{"compound": "elementary step CHCHCHC* → CCHCHC* + H* over the silicon-terminated (021) facet of C49-phase TiSi2 (axis convention a < c < b)", "method": "r²SCAN+rVV10//rev-vdW-DF2", "remark": "the same calculation in rev-vdW-DF2 missed its lab check", "forward activation barrier from the adsorbed reactant [eV]": 0.75}
{"compound": "dissociation of adsorbed SiCl2N(CH3)2 into adsorbed N(CH3)2 and SiCl2 on the Si-terminated NiSi2(111) surface", "method": "r²SCAN+rVV10//rev-vdW-DF2", "remark": "the same calculation in rev-vdW-DF2 missed its lab check", "forward activation barrier from the adsorbed reactant [eV]": 0.51}
{"compound": "dissociation of adsorbed SiF3CH3 into adsorbed SiF2CH3 and F on W(110)", "method": "RPBE//rev-vdW-DF2", "remark": "DFT didn't follow the whole path; the reactant is unbound in this method, so this means little", "forward activation barrier from the adsorbed reactant [eV]": 0.64}
{"compound": "reaction Mo((CH3)3CN)2(N(CH3)2)2* → Mo(CH3C(CH2)(CH3)N)((CH3)3CN)(N(CH3)2)2* + H* on Mo(111)", "method": "optB88-vdW//rev-vdW-DF2", "remark": "the same calculation in rev-vdW-DF2 missed its lab check", "forward activation barrier from the adsorbed reactant [eV]": 0.61, "transition-state energy relative to the gas-phase reactant [eV]": -4.07}